1. low-density amorphous structure of InGaZnO₄ at 4.75 grams per cubic centimetre, O atom (bonded to 2 In and 1 Zn; 3.04 Å from the defect) at interstitial H (charge -1; as H on metal; nearest metals Zn at 1.6 Å, In at 2.5 Å, Zn at 2.7 Å, Zn at 3.0 Å and In at 3.1 Å): HSE06 on r2SCAN geometries (remark: such values missed their lab check; a learned potential made the glass; usually not the lowest form at this charge; includes a lasting rearrangement of the glass) quadrupole coupling C_Q of ¹⁷O 5.66 MHz
2. amorphous In-Ga-Zn oxide (In:Ga:Zn = 4:2:3), O atom (neighbours Zn at 1.95 Å (which has 5 O), In at 2.04 Å (5 O), In at 2.12 Å (6 O); 2.78 Å from the defect) at an O vacancy (charge 0; the missing O was bonded to 4 In; nearest metals In at 2.2 Å, In at 2.2 Å, In at 2.4 Å, In at 2.4 Å and In at 3.1 Å): DFT (r2SCAN) (remark: such values missed their lab check; a learned potential made the glass) quadrupole coupling C_Q of ¹⁷O 3.53 MHz, field-gradient asymmetry η 0.69
3. a-GaZnO (Ga:Zn = 1:5), O atom (bonded to 1 Ga and 3 Zn at 1.94 to 2.00 Å), pristine structure from quench run 2: LAK on r2SCAN geometries (remark: such values missed their lab check; a learned potential made the glass) quadrupole coupling C_Q of ¹⁷O -2.66 MHz
4. a-GaZnO (Ga:Zn = 1:2), O atom (bonded to 2 Ga and 1 Zn; 2.74 Å from the defect) at interstitial H (charge -1; as H on metal; nearest metals Zn at 1.6 Å, Zn at 1.8 Å, Zn at 2.8 Å, Zn at 3.2 Å and Ga at 3.3 Å): HSE06 on r2SCAN geometries (remark: such values missed their lab check; a learned potential made the glass; usually not the lowest form at this charge; includes a lasting rearrangement of the glass) quadrupole coupling C_Q of ¹⁷O 5.13 MHz
5. amorphous oxide with a metal composition of In:Ga:Zn = 5:1:3, O atom (bonded to 4 In at 2.15 to 2.22 Å) (the highest in coupling of 3 such), pristine structure from quench run 1: HSE06 on r2SCAN geometries (remark: such values missed their lab check; a learned potential made the glass) quadrupole coupling C_Q of ¹⁷O 2.69 MHz
6. amorphous oxide with a metal composition of In:Ga:Zn = 10:1:1, O atom (bonded to 3 In and 1 Zn at 2.06 to 2.22 Å), pristine structure from quench run 4: r2SCAN with semicore states (remark: such values missed their lab check; a learned potential made the glass) quadrupole coupling C_Q of ¹⁷O -2.26 MHz
7. amorphous oxide with a metal composition of In:Ga:Zn = 5:1:6, O atom (bonded to 2 In and 2 Zn; to 1 In and 2 Zn without the defect; 3.79 Å from the defect) at an O vacancy holding one H (charge +1; as H on metal; the missing O was bonded to 2 In and 2 Zn; nearest metals Zn at 2.0 Å, In at 2.3 Å, Zn at 2.4 Å, In at 2.5 Å and Zn at 2.9 Å): LAK on r2SCAN geometries (remark: such values missed their lab check; a learned potential made the glass) quadrupole coupling C_Q of ¹⁷O 2.87 MHz
8. a-InGaO (In:Ga = 1:1), O atom (bonded to 1 In and 2 Ga; 3.51 Å from the defect) at an O vacancy (charge 0; the missing O was bonded to 3 In and 1 Ga; nearest metals Ga at 1.8 Å, In at 1.8 Å, In at 2.2 Å, In at 2.5 Å and Ga at 3.3 Å): LAK on r2SCAN geometries (remark: such values missed their lab check; a learned potential made the glass) quadrupole coupling C_Q of ¹⁷O 5.27 MHz
9. a-InZnO (In:Zn = 5:1), O atom (bonded to 2 In and 2 Zn; 3.28 Å from the defect) at an O vacancy holding two H (charge +2; as one H on metal and a hydroxyl; the missing O was bonded to 4 In and 1 Zn; nearest metals Zn at 2.0 Å, In at 2.3 Å, In at 2.6 Å, In at 2.7 Å and In at 2.8 Å): DFT (r2SCAN) (remark: such values missed their lab check; a learned potential made the glass; the sign means little, as η is near 1) quadrupole coupling C_Q of ¹⁷O 1.70 MHz, field-gradient asymmetry η 0.99
10. a-InGaO (In:Ga = 3:1), O atom (bonded to 4 In; 3.94 Å from the defect) at interstitial H (charge -1; as a hydroxyl; nearest metals In at 2.4 Å, In at 2.5 Å, In at 2.6 Å, Ga at 2.9 Å and In at 2.9 Å): DFT (r2SCAN) (remark: such values missed their lab check; a learned potential made the glass; it may ionize in a larger cell; metals trap two of the electrons, and in HSE06 such forms are almost never as stable as charge +1) quadrupole coupling C_Q of ¹⁷O 2.34 MHz, field-gradient asymmetry η 0.35
11. amorphous In-Ga-Zn oxide (In:Ga:Zn = 3:1:2), O atom (bonded to 2 In and 1 Ga; 3.13 Å from the defect) at an O vacancy holding one H (charge +1; as H on metal; the missing O was bonded to 3 In; nearest metals In at 2.0 Å, In at 2.0 Å, In at 2.2 Å, Ga at 3.5 Å and Zn at 3.7 Å): LAK on r2SCAN geometries (remark: such values missed their lab check; a learned potential made the glass) quadrupole coupling C_Q of ¹⁷O 4.86 MHz
12. amorphous In-Ga-Zn oxide (In:Ga:Zn = 1:3:2), O atom (bonded to 1 Ga and 3 Zn at 1.90 to 2.02 Å), defect-free, quenched sample 3: HSE06 on r2SCAN geometries (remark: such values missed their lab check; a learned potential made the glass) quadrupole coupling C_Q of ¹⁷O 3.07 MHz
13. amorphous oxide with a metal composition of In:Ga:Zn = 2:1:1, O atom (bonded to 3 In and 1 Zn at 1.98 to 2.31 Å), pristine structure from quench run 7: r2SCAN with semicore states (remark: such values missed their lab check; a learned potential made the glass) quadrupole coupling C_Q of ¹⁷O -2.19 MHz
14. amorphous In2O3, O atom (bonded to 4 In; 3.37 Å from the defect) at an O vacancy (charge 0; the missing O was bonded to 4 In; nearest metals In at 1.6 Å, In at 1.8 Å, In at 2.4 Å, In at 2.5 Å and In at 3.7 Å): HSE06 on r2SCAN geometries (remark: such values missed their lab check; a learned potential made the glass) quadrupole coupling C_Q of ¹⁷O 2.81 MHz
15. amorphous oxide with a metal composition of In:Ga:Zn = 3:2:1, O atom (bonded to 2 In and 1 Ga; 3.29 Å from the defect) at an O vacancy (charge 0; the missing O was bonded to 3 In and 1 Ga; nearest metals Ga at 1.4 Å, In at 1.8 Å, In at 2.3 Å, In at 2.9 Å and Ga at 3.7 Å): LAK on r2SCAN geometries (remark: such values missed their lab check; a learned potential made the glass; the structure isn't a minimum in HSE06) quadrupole coupling C_Q of ¹⁷O 5.16 MHz
16. amorphous oxide with a metal composition of In:Ga:Zn = 2:2:1, O atom (bonded to 3 In and 1 Ga at 1.84 to 2.57 Å), pristine structure from quench run 1: HSE06 on r2SCAN geometries (remark: such values missed their lab check; a learned potential made the glass) quadrupole coupling C_Q of ¹⁷O 4.28 MHz